Simulation summary

formula; symmetry; theory; remark; E_f [eV atom⁻¹]; experiment
ScB7N8; Cm; r2SCAN+D3(BJ); -; -1.2; -
AgInO2; R-3m; GGA-PBE; -; -0.9; -
GaIn₂Sb₃; I4̄m2; GGA-PBEsol; -; -0.1; -
InMo₄Se₈; F4̄3m; GGA-PBE; doubtful: it includes the strain energy of another functional's geometry; -0.5; -
GePbCSn; R3m; r²SCAN; doubtful: it includes the strain energy of another functional's geometry; 0.8; -
W₂SSe₃; P3m1; LDA; doubtful: it includes the strain energy of another functional's geometry; -0.7; -
RuZrSr₂O₆; I4/m; GGA-PBE; -; -2.6; -
NbZrHf₂O₈; R3m; r²SCAN; -; -3.4; -
Pb₂SSe; P3̄m1; GGA-PBEsol; -; -0.4; -
ZnMg₅O₆; P4/mmm; MACE-MPA-0 (machine-learned potential); -; -2.6; -
Hf2ZrSiO8; Pmm2; revTPSS; doubtful: it includes the strain energy of another functional's geometry; -3.0; -
Pt₁₀LaNa; P6/mmm; optB88-vdW; doubtful: it includes the strain energy of another functional's geometry; -0.4; -
Hf₂Li₂O₅; P4/mmm; revTPSS; doubtful: it includes the strain energy of another functional's geometry; -2.7; -
Mg6TeS2Se3; C2; PET-OMAD-S (machine-learned potential); -; -1.2; -
LuYO3; P3m1; GGA-PBEsol; -; -3.7; -
MoTiSi; P6̄2m; r²SCAN; doubtful: it includes the strain energy of another functional's geometry; -0.6; -
In₃Sc₂YN₆; C2; GGA-PBEsol; -; -0.9; -
Ga₈LiNa; C2/m; rVV10; doubtful: it includes the strain energy of another functional's geometry; -0.1; -
molybdenum mononitride (MoN); P6₃/mmc; GGA-PBE; -; -0.6; MoN (phase not stated): formation enthalpy = -17 kcal/mol, or -0.369 eV/atom
ScInO3; R-3c; GGA-PBE; -; -2.4; -
MoZrN₂; P6̄m2; r²SCAN; -; -1.0; -
Zr6CoAlSb; P-62m; MACE-MPA-0 (machine-learned potential); doubtful: it relaxed to a cell whose proportions differ from the given one's by over 8%; -0.5; -
ZnSnSe₂; R3̄m; GGA-PBEsol; -; -0.4; -
Hg₄SeTe₃; P4̄3m; PBE+D3; -; -0.2; -